Simulation summary

Formula  Case  Functional  Remark  Magnitude of the difference between its faces' vacuum levels [eV]
unsupported 5-cation-layer HfO$_2$ (111) slab cleaved from the cubic Fm-3m phase  after adsorption of 2 H$_2$O per 44 Å² on each of the two surfaces  r2SCAN on r2SCAN+rVV10 geometries  not checked against measurements; the film left that phase as it relaxed, and what it became depends on the search; sensitive to the arrangement of H  0.93